When PbMg3Se4 (Pm-3m) is calculated with r²SCAN (remark: doubtful: it includes the strain energy of another functional's geometry), the enthalpy of mixing ΔH_mix from the Fm-3m end members PbSe and MgSe is 123.1 meV/atom.